Computed values

Compound, Symmetry, Case, Functional, Remark, Result
4H-silicon carbide, -, "complex formed by a Cl-on-C substitution and a vanadium-on-Si substitution, 4H, charge 0, S = 1, quasi-cubic C and Si sites, approx. Cs symmetry", PBEsol on HSE06 geometries, -, total spin population on the C atoms 0.15 electrons; total spin population on the Cl atoms 0.05 electrons; total spin population on the Si atoms 0.19 electrons; total spin population on the V atoms 1.60 electrons
monoclinic zirconia, -, "C_{O}–Ti_{Zr} pair, q = +1, S = 1/2, 3-fold coordinated O site with a mean Zr–O distance of 2.09 Å, approximate C1 symmetry", HSE06 hybrid DFT, this charge is never the stable one, total spin population on the C atoms 0.60 electrons; total spin population on the O atoms 0.25 electrons; total spin population on the Ti atoms 0.08 electrons; total spin population on the Zr atoms 0.07 electrons
diamond (carbon), -, "Zr_{C} center, charge state -1, S = 1/2, approximately D2d symmetry", PBEsol on HSE06 geometries, -, total spin population on the C atoms 0.62 electrons; total spin population on the Zr atoms 0.38 electrons
HZO, Pc, "C_{O}–N_{O} pair, polar orthorhombic phase, Hf and Zr in alternating (001) planes, charge state 0, S = 1/2, at the O site with 2 Hf and 2 Zr neighbours (mean 2.19 Å) and the O site with 2 Hf and 2 Zr neighbours (mean 2.19 Å), approximate C1 symmetry", r²SCAN on HSE06 geometries, -, total spin population on the C atoms 0.54 electrons; total spin population on the Hf atoms 0.16 electrons; total spin population on the N atoms 0.15 electrons; total spin population on the O atoms 0.14 electrons; total spin population on the Zr atoms 0.01 electrons
ZB indium phosphide, -, "C_{P}–P_{In} pair, Q = 0, S = 1/2, point group ~Cs", DD-PBE0 on HSE06 geometries, -, total spin population on the C atoms 0.05 electrons; total spin population on the In atoms 0.20 electrons; total spin population on the P atoms 0.74 electrons